MS1 predicts that an Au_{Be} center (site 1 of 2) in MgBe2Te3 (Cc, No. 9) (1 in 12) (remark: doubtful: it includes the strain energy of another functional's geometry) has an energy of substitution of 1.4 eV.